Computed values

clean W(110) surface, reaction MoOCl4 → MoOCl3* + Cl* at a full inhibitor layer of 3-hexyne (bound by hexyne → C6H9* + ½ H2; 3.4 per nm²), less one molecule per cell,, A = 1.48 nm² per cell by r²SCAN+rVV10 (remark: not checked against measurements; from a constrained structure, not a true saddle) => transition-state energy (relative to the separated reactants) -5.58 eV
clean Ru(0001) surface, reaction HfCp(NMe2)3 → Hf(C5H5)(NMe2)2* + NMe2* (HfCp(NMe2)3 = (cyclopentadienyl)tris(dimethylamido)hafnium) at a full inhibitor layer of ethanethiol (bound by EtSH → C2H5S* + ½ H2; 6.3 per nm²), A = 1.57 nm² per cell by optB88-vdW//r²SCAN+rVV10 (remark: not checked against measurements; from a constrained structure, not a true saddle) => transition-state energy (relative to the separated reactants) 5.09 eV, activation barrier (from the adsorbed state) 5.89 eV, shift of the transition-state energy by the inhibitor (inhibited less uninhibited surface, each at its best site) 6.80 eV
α-cristobalite SiO₂(101) slab terminated by 4.9 single Si–OH groups per nm² of surface, etch step (*O)3SiF + HCl(g) + H2O(g) → (*O)2SiClF + *OH + H2O(g) (HCl breaking the Si-O back bond, with H2O as the proton's relay), simulation cell of 1.63 nm² by rev-vdW-DF2//r²SCAN+rVV10 (remark: r2SCAN+rVV10 missed its lab check on barriers) => transition-state energy (relative to the separated reactants) 0.55 eV, reverse barrier (from the adsorbed products) 0.23 eV
a-HfO₂ with a surface OH coverage of 6.7 per nm², reaction O-H* + Hf(NMe2)4 → O-Hf(NMe2)3* + HNMe2 (Hf(NMe2)4 = tetrakis(dimethylamido)hafnium) at a full inhibitor layer of bis(dimethylamino)dimethylsilane (bound by SiMe2(NMe2)2 + H* → SiC4H12N* + C2H7N; 1.7 per nm²), A = 1.19 nm² per cell by HSE06-D3(BJ)//r²SCAN+rVV10 (remark: not checked against measurements; includes a rearrangement of the surface; one patch of a glass that a learned potential made; the top may be a constrained point on the way into the layer) => transition-state energy (relative to the separated reactants) 0.03 eV, shift of the transition-state energy by the inhibitor (inhibited less uninhibited surface, each at its best site) 2.08 eV
NH₂/NH-terminated amorphous Si₃N₄ (4.3 NH₂/nm², 4.3 NH/nm²), reaction N-H* + Hf(NMe2)4 → N-Hf(NMe2)3* + HNMe2 (Hf(NMe2)4 = tetrakis(dimethylamido)hafnium) at a full inhibitor layer of butyltrihydroxysilane (bound by Si(nBu)(OH)3 + NH2* → SiC4H11O3* + NH3; 3.4 per nm²), less one molecule per cell,, A = 1.16 nm² per cell by optB88-vdW//r²SCAN+rVV10 (remark: not checked against measurements; an unconfirmed saddle; its edge-sharing tetrahedra may be unusually reactive; one patch of a glass that a learned potential made; the reference layer relaxed to a lower form; the slab has a lower form) => transition-state energy (relative to the separated reactants) 0.00 eV, activation barrier (from the adsorbed state) 1.67 eV, shift of the transition-state energy by the inhibitor (inhibited less uninhibited surface, each at its best site) 0.94 eV
clean (100) surface of TiN, reaction H2 → H* + H* (dissociative adsorption), A = 1.16 nm² per surface cell by RPBE//r²SCAN+rVV10 (remark: r2SCAN+rVV10 missed its lab check on barriers) => transition-state energy (relative to the separated reactants) 1.02 eV, reverse barrier 0.06 eV
a-Al₂O₃ with a surface OH coverage of 7.2 per nm², reaction [C2H5O]* + Mo(NtBu)2(NMe2)2 → NMe2* + [C2H5O]Mo(NtBu)2(NMe2) (Mo(NtBu)2(NMe2)2 = bis(tert-butylimido)bis(dimethylamido)molybdenum) at a full inhibitor layer of ethanol (bound by EtOH + OH* → C2H5O* + H2O; 5.4 per nm²), A = 1.11 nm² per cell by r²SCAN+rVV10 (remark: not checked against measurements; from a constrained structure, not a true saddle; one patch of a glass that a learned potential made; the constraint may raise the top; the products lie above the transition state; the slab has a lower form) => transition-state energy (relative to the separated reactants) 0.99 eV
bare Mo(110), reaction MoCl5 → MoCl4* + Cl* at a full inhibitor layer of imidazole (bound by imidazole → C3H3N2* + ½ H2; 5.9 per nm²), 1.54 nm² cell by r²SCAN+rVV10 (remark: not checked against measurements) => transition-state energy (relative to the separated reactants) -2.25 eV, reaction energy (from the separated reactants to the adsorbed products) -3.76 eV
bare Cu(111), reaction [C4H9S]* + Zr(NMe2)4 → NMe2* + [C4H9S]Zr(NMe2)3* (Zr(NMe2)4 = tetrakis(dimethylamido)zirconium) at a full inhibitor layer of butanethiol (bound by BuSH → C4H9S* + ½ H2; 6.1 per nm²), 1.48 nm² cell by r²SCAN+rVV10 (remark: not checked against measurements; a higher saddle may lie on the way; a surface atom is drawn up, over an unknown barrier; an inhibitor lifts off the surface, over an unknown barrier; from a constrained structure, not a true saddle) => transition-state energy (relative to the separated reactants) 2.65 eV, activation barrier (from the adsorbed state) 3.11 eV